Calculated properties

## P63mc GaN containing 1.2×10²¹ cm⁻³ of Se_N substitutional defects (2.78% of N sites), periodic dopants in charge state q = 0, undoped lattice parameters from r2SCAN, w/o SOC
r2SCAN results
remark: not checked against measurements
Fermi energy measured from the bottom of the conduction band for rigid filling of the undoped host bands with as many electrons: 1.338 eV
density of states at the Fermi energy for a rigid-band model of the pristine host with equal electron density: 2e+21 per eV per cm³

## atomic hydrogen adsorbed on ruthenium (0001) with fluorine preadsorbed at 11.8 atoms/nm², supercell area of 1.02 nm²
rev-vdW-DF2 results
net Bader charge of the adsorbate: -0.19 e
adsorbate-induced work function change: 0.07 eV
largest harmonic frequency of the adsorbed species: 1102 cm⁻¹